DFT results

| Compound | Space group | Method | Remark | Lowest zone-centre optic mode frequency (negative when imaginary) [cm-1] |
|---|---|---|---|---|
| CaIrAs | P-6m2 | SevenNet-l3i5 (machine-learned potential) | - | 47.13 |
| LiRuBi2O6 | R3 | SevenNet-l3i5 (machine-learned potential) | not the ground state | 77.07 |